Task: estimate the MACE-MPA-0 (machine-learned potential) result for monoclinic Ba2CaTaO6 [C2/m, #12] (+0.5% biaxial strain in the (001) plane).
Answer: strain energy E_s 0.383 meV atom⁻¹ and mean in-plane stress σ_∥ (positive = tensile) 0.767 GPa

Task: estimate the r²SCAN result for L12 Fe3Ge (-1% uniaxial strain along [001]) (remark: doubtful).
Answer: strain energy E_s 0.168 meV atom⁻¹ and longitudinal stress in uniaxial tension (+) or compression (−) -1.126 GPa

Q: What does PET-OMat-S+D3(BJ) (machine-learned potential) give for rhombohedral Ga3AlAs3Sb [R3m, #160] (+2.4% biaxial strain in the (0001) plane, other dimensions held)?
A: The strain energy E_s is 12.80 meV atom⁻¹ and the mean in-plane stress σ_∥ (positive = tensile) is 3.305 GPa.

Task: estimate the PET-MAD-S 1.6 (machine-learned potential) result for RuIn3 [P42/mnm] (+1% uniaxial strain along [100], other dimensions held).
Answer: strain energy E_s 1.166 meV atom⁻¹ and longitudinal stress in uniaxial tension (+) or compression (−) 1.628 GPa

Task: estimate the r²SCAN result for tetragonal magnesium fluorozirconate [P4/mmm, #123] (+1.6% biaxial strain in the (001) plane).
Answer: strain energy E_s 6.451 meV atom⁻¹ and mean in-plane stress σ_∥ (positive = tensile) 3.724 GPa

Q: What does r²SCAN+rVV10 give for BaGe4O9 [P321] (+0.8% biaxial strain in the (11-20) plane)?
A: The strain energy E_s is 0.931 meV atom⁻¹ and the mean in-plane stress σ_∥ (positive = tensile) is 1.411 GPa.

Q: What does MACE-MPA-0 (machine-learned potential) give for orthorhombic ScZr2In3 [Cmmm, #65] (-2.4% biaxial strain in the (010) plane)?
A: The strain energy E_s is 10.76 meV atom⁻¹ and the mean in-plane stress σ_∥ (positive = tensile) is -3.353 GPa.

Task: estimate the PET-OMat-S (machine-learned potential) result for tetragonal Ti3Ga [I4/mmm, #139] (+1% biaxial strain in the (001) plane).
Answer: strain energy E_s 1.697 meV atom⁻¹ and mean in-plane stress σ_∥ (positive = tensile) 1.615 GPa

Task: estimate the MACE-MPA-0 (machine-learned potential) result for fct CoPt (+4.5% biaxial strain in the (001) plane, other dimensions held).
Answer: strain energy E_s 79.36 meV atom⁻¹ and mean in-plane stress σ_∥ (positive = tensile) 18.39 GPa

Q: What does r²SCAN give for LaMoN3 [P21/m] (-2% biaxial strain in the (001) plane)?
A: The strain energy E_s is 7.914 meV atom⁻¹ and the mean in-plane stress σ_∥ (positive = tensile) is -3.541 GPa.

Task: estimate the r²SCAN result for monoclinic Zn4SiGe3O12 [Cm, #8] (+3% biaxial strain in the (010) plane).
Answer: strain energy E_s 5.837 meV atom⁻¹ and mean in-plane stress σ_∥ (positive = tensile) 2.515 GPa

Task: estimate the r²SCAN-L result for BaBi2Al2O7 [R32] (-3% uniaxial strain along [0001]).
Answer: strain energy E_s 3.794 meV atom⁻¹ and longitudinal stress in uniaxial tension (+) or compression (−) -2.153 GPa

Q: What does PET-OMat-S (machine-learned potential) give for trigonal BaFeS2O8 [P-3m1, #164] (-1.5% uniaxial strain along [0001])?
A: The strain energy E_s is 0.557 meV atom⁻¹ and the longitudinal stress in uniaxial tension (+) or compression (−) is -0.763 GPa.

Task: estimate the GGA-PBEsol result for orthorhombic Li6TaBiO8 [Fmm2, #42] (-3% uniaxial strain along [010]).
Answer: strain energy E_s 4.026 meV atom⁻¹ and longitudinal stress in uniaxial tension (+) or compression (−) -4.502 GPa

Task: estimate the vdW-DF3-opt1 result for orthorhombic ScBiO4 [Cmmm, #65] (+0.5% biaxial strain in the (010) plane).
Answer: strain energy E_s 0.753 meV atom⁻¹ and mean in-plane stress σ_∥ (positive = tensile) 2.126 GPa

Task: estimate the r²SCAN result for Ti3Al [P63/mmc] (+2.4% biaxial strain in the (10-10) plane, other dimensions held).
Answer: strain energy E_s 16.18 meV atom⁻¹ and mean in-plane stress σ_∥ (positive = tensile) 6.247 GPa

Task: estimate the MACE-MPA-0 (machine-learned potential) result for AlB2-type hafnium diboride (+3% uniaxial strain along [1-100], other dimensions held).
Answer: strain energy E_s 14.83 meV atom⁻¹ and longitudinal stress in uniaxial tension (+) or compression (−) 15.63 GPa

Q: What does Stillinger-Weber (force field) give for orthorhombic Hg2Cd3Se4Te [Imm2, #44] (+1% biaxial strain in the (100) plane)?
A: The strain energy E_s is 1.571 meV atom⁻¹ and the mean in-plane stress σ_∥ (positive = tensile) is 0.865 GPa.

Q: What does MACE-MPA-0+D3(BJ) (machine-learned potential) give for Ca3SiO [Imma] (-2% uniaxial strain along [100])?
A: The strain energy E_s is 3.078 meV atom⁻¹ and the longitudinal stress in uniaxial tension (+) or compression (−) is -2.418 GPa.

Task: estimate the rVV10 result for rhombohedral SnGeSeTe [R3m, #160] (+3% uniaxial strain along [0001], other dimensions held).
Answer: strain energy E_s 2.919 meV atom⁻¹ and longitudinal stress in uniaxial tension (+) or compression (−) 1.020 GPa

Q: What does r²SCAN give for trigonal Ga5AlAs4Sb2 [P3m1, #156] (+1.2% biaxial strain in the (0001) plane)?
A: The strain energy E_s is 3.078 meV atom⁻¹ and the mean in-plane stress σ_∥ (positive = tensile) is 1.733 GPa.

Task: estimate the PET-OMat-S (machine-learned potential) result for tetragonal ZrNbPd12Sb2 [I4/mmm, #139] (-0.8% uniaxial strain along [100]).
Answer: strain energy E_s 0.293 meV atom⁻¹ and longitudinal stress in uniaxial tension (+) or compression (−) -0.709 GPa

Task: estimate the r²SCAN result for orthorhombic nickel monogermanide (-1% biaxial strain in the (001) plane) (remark: doubtful).
Answer: strain energy E_s 2.415 meV atom⁻¹

Task: estimate the PET-OMAD-S (machine-learned potential) result for B11 TiAg [P4/nmm] (-1.6% uniaxial strain along [110]).
Answer: strain energy E_s 0.267 meV atom⁻¹ and longitudinal stress in uniaxial tension (+) or compression (−) -0.318 GPa

Q: What does HSE give for Cu2Sb-type manganese aluminum germanide [P4/nmm, #129] (-1% uniaxial strain along [100]) (remark: doubtful)?
A: The strain energy E_s is 0.593 meV atom⁻¹ and the longitudinal stress in uniaxial tension (+) or compression (−) is -1.269 GPa.

Task: estimate the LAK result for cubic BaSrAgBi [F-43m, #216] (-2% biaxial strain in the (111) plane).
Answer: strain energy E_s 4.839 meV atom⁻¹ and mean in-plane stress σ_∥ (positive = tensile) -1.003 GPa

Task: estimate the PET-OMat-S (machine-learned potential) result for trigonal SrLaPt2P2 [P-3m1, #164] (+1% biaxial strain in the (0001) plane).
Answer: strain energy E_s 2.768 meV atom⁻¹ and mean in-plane stress σ_∥ (positive = tensile) 1.980 GPa

Task: estimate the PET-OMat-S+D3(BJ) (machine-learned potential) result for TlInCl6 [C2] (-2.4% biaxial strain in the (001) plane).
Answer: strain energy E_s 5.103 meV atom⁻¹ and mean in-plane stress σ_∥ (positive = tensile) -1.269 GPa

Q: What does r²SCAN+D3(BJ) give for triclinic C4Cl4S3 [P-1, #2] (+1.5% biaxial strain in the (001) plane)?
A: The strain energy E_s is 0.616 meV atom⁻¹ and the mean in-plane stress σ_∥ (positive = tensile) is 0.314 GPa.

Task: estimate the r²SCAN result for tetragonal YSc4Ir5 [P4/mmm, #123] (+0.8% biaxial strain in the (001) plane) (remark: doubtful: the k-mesh, or the interpolation on it, may be too coarse).
Answer: strain energy E_s 2.133 meV atom⁻¹ and mean in-plane stress σ_∥ (positive = tensile) 2.515 GPa

Task: estimate the r²SCAN result for NaSbO3 [Cmcm] (+1% uniaxial strain along [010]).
Answer: strain energy E_s 0.936 meV atom⁻¹ and longitudinal stress in uniaxial tension (+) or compression (−) 2.830 GPa

Q: What does PET-OMat-S+D3(BJ) (machine-learned potential) give for monoclinic Ga2SeS [Cm, #8] (-2% uniaxial strain along [100]) (remark: doubtful: it relaxed to a cell whose proportions differ from the given one's by over 8%)?
A: The strain energy E_s is 1.738 meV atom⁻¹ and the longitudinal stress in uniaxial tension (+) or compression (−) is -1.168 GPa.